Simulation summary

Q: What does PBEsol give for lead cadmium tin selenide (PbCdSn₂Se₄) (Imma)?
A: The formation enthalpy is -0.46 eV per atom.

Task: estimate the PBEsol result for Ti₃FeRh₂ intermetallic (P4/mmm).
Answer: spectral reflectance at 589 nm 54.40 %, 589 nm extinction coefficient 3.211 and index of refraction at 193 nm 0.827

Task: estimate the r2SCAN result for Ni₂Ag₂In₅Bi intermetallic (P3m1) (+3% biaxial strain in the (0001) plane).
Answer: V/N 21.6 Å³/atom

Q: What does PET-OMat-S (machine-learned potential) give for Ni2Ge2TeSe (P21)?
A: The V/N is 17.7 Å³/atom.

Q: What does PBEsol give for barium iridium platinum oxide (BaIrPtO₆) (P312) (+1% biaxial strain in the (0001) plane)?
A: The magnetic moment per atom is 0.15 μB/atom.

Q: What does r2SCAN give for SiGeS₄ (C2)?
A: The V/N is 23.2 Å³/atom.

Task: estimate the PBEsol result for K₂BaMnV₂O₈ (P-3m1) (-1% biaxial strain in the (11-20) plane).
Answer: maximum atom-resolved spin moment 3.914 μB, energy relative to the unstrained structure 1.577 meV atom⁻¹ and mean in-plane stress σ_∥ (positive = tensile) -1.508 GPa

Q: What does rev-vdW-DF2 give for TaPt₂Se₃Te₃ (P3m1)?
A: The V/N is 24.2 Å³/atom.

Q: What does r2SCAN give for magnesium zirconium sulfide (MgZrS₂) (P6₃/mmc) (on the lattice of MgZrSe2)?
A: The theoretical energy gap is 0.52 eV.

Q: What does r²SCAN+rVV10+SOC give for SrAg₂Sn₂ intermetallic (P4/nmm)?
A: The theoretical energy gap is 0.00 eV.

Task: estimate the rVV10 result for Ta₃ReS₆Se₂ (Imm2) (-1.5% biaxial strain in the (010) plane).
Answer: V/N 19.8 Å³/atom

Task: estimate the rMS-RPBEl result for gold bismuth telluride (AuBiTe) (C2/c) (on the lattice of AuSbTe) (remark: doubtful: the gap is so narrow that the bands may be crossed or inverted).
Answer: theoretical minimum vertical band gap 0.500 eV

Q: What does HSE06+D3 give for C4H12Br4FeAs (F-43m) (at 3 GPa)?
A: The directional harmonic mean hole mass ⟨1/m_h*⟩⁻¹ is 0.799 mₑ and the maximum atom-resolved spin moment is 3.919 μB.

Task: estimate the SevenNet-0 (machine-learned potential) result for FeCo5Ga4 (P4/mmm) (-0.8% biaxial strain in the (100) plane).
Answer: V/N 11.9 Å³/atom

Q: What does r2SCAN give for titanium nickel silicide (TiNi₂Si₆) (P-3m1) (-3% biaxial strain in the (0001) plane, other dimensions held) (remark: doubtful)?
A: The energy relative to the unstrained structure is 32.10 meV atom⁻¹.

Task: estimate the HSE06 result for 4H-silicon carbide.
Answer: lattice constant a 3.071 Å, unit-cell parameter c 10.05 Å, density 3.244 g cm⁻³, nearest-neighbor distance averaged over all atoms 1.880 Å, distance from silicon to the closest atom in its first coordination shell 1.879 Å and maximum distance from Si to its first-shell neighbors 1.890 Å
In the lab, it shows a = 3.081, c = 10.085 Å (4H) and a density of 3.2 g/cm³ (4H).